1. Si(100)-(2×1) passivated with one H per dimer atom (two per dimer), etch step (*Si)2SiF2 + HF(g) + NH3(g) → (*Si)SiF3 + *SiH + NH3(g) (HF breaking the Si-Si back bond, with NH3 as the proton's relay; once the site has reacted with 1 HF), 1.18 nm² cell: ωB97M-V//r²SCAN+rVV10 with a CCSD(T) cluster correction (remark: not checked against measurements) co-adsorption energy of both molecules before reaction (negative if bound) -0.87 eV, reaction energy (from the separated reactants to the separated products) -1.27 eV, reaction energy (from the separated reactants to the adsorbed products, before desorption) -1.51 eV, desorption energy of the gaseous product 0.24 eV
2. β-Si3N4(0001) surface with 6.0 NH2/nm² and 6.0 NH/nm², reaction N-MoCl4* + NH3 + NH3 → N-MoCl3(NH2)* + NH3·HCl (co-reactant's ligand exchange; following N-H* + MoCl5 → N-MoCl4* + HCl; the grafted Mo is bonded to one N of the surface; one surface proton has also moved), 1.50 nm² cell: r²SCAN+rVV10 (remark: not checked against measurements) co-adsorption energy of both molecules before reaction (negative if bound) -1.35 eV, reaction energy (from the separated reactants to the adsorbed products, before desorption) -0.74 eV
3. OH-terminated α-cristobalite SiO2(101), 4.9 single SiOH/nm², reaction O-HfCl3* + H2O + H2O → O-HfCl2(OH)* + HCl + H2O (co-reactant's ligand exchange; following O-H* + HfCl4 → O-HfCl3* + HCl; the grafted Hf is bonded to one O and one OH of the surface), 1.63 nm² cell: ωB97M-V//r²SCAN+rVV10 (remark: not checked against measurements) co-adsorption energy of both molecules before reaction (negative if bound) -1.82 eV, reaction energy (from the separated reactants to the separated products) 0.24 eV, reaction energy (from the separated reactants to the adsorbed products, before desorption) -0.43 eV, desorption energy of both gaseous products 0.67 eV